Computed values

Within HSE06, the Na_Ti defect in rhombohedral barium metatitanate is found to have a shortest Na–O bond length, q = 0 of 2.07 angstrom, an off-center displacement of Na (charge state 0) of 0.13 angstrom, a shortest Na–O bond length, q = -1 of 2.21 angstrom, an off-center displacement of Na (charge state -1) of 0.21 angstrom, a shortest Na–O bond length, q = -3 of 2.22 angstrom and an off-center displacement of Na (charge state -3) of 0.18 angstrom.